Simulation summary

SrMg2PtSi in I4mm, Au substituting for Pt, 1 in 5 / HSE03 / density of states N(E) averaged over approximately E_F ± 0.4 eV: 0.338 states/eV per atom
Ga2 Rh3 V1 in P4/mmm / HSEsol / density of states N(E) averaged over approximately E_F ± 0.4 eV: 0.359 states/eV per atom
CaPtSi in P213, Ga substituting for Si, 1 in 16 / r²SCAN+SOC / density of states N(E) averaged over approximately E_F ± 0.4 eV: 0.271 states/eV per atom
C2 In1 Se1 Zr4 in P-6m2, neutral V(In) center, calculated in a cell of 32 atoms / r2SCAN meta-GGA / density of states N(E) averaged over approximately E_F ± 0.4 eV: 0.322 states/eV per atom
Mo2 S1 Se7 Ti1 W1 in P1, pair in the close arrangement / GFN1-xTB (tight binding) (remark: doubtful: it relaxed to a cell whose proportions differ from the given one's by over 8%) / density of states N(E) averaged over approximately E_F ± 0.4 eV: 0.455 states/eV per atom / E(pair) − E(isolated defects): 0.030 eV
In6AsSb5 in P-1, S substituting for Sb (site 3 of 3), 1 in 10 / DFT (PBEsol) / density of states N(E) averaged over approximately E_F ± 0.4 eV: 0.506 states/eV per atom
In1 Mg2 Nb1 Rh4 in P4/mmm, Ga(In) center, 1 of 4 replaced / r2SCAN meta-GGA / density of states N(E) averaged over approximately E_F ± 0.4 eV: 0.304 states/eV per atom
Al8 Co1 Ru7 in Cmmm, neutral V(Al) center (next to 8 Ru), calculated in a cell of 32 atoms / r2SCAN meta-GGA / density of states N(E) averaged over approximately E_F ± 0.4 eV: 0.809 states/eV per atom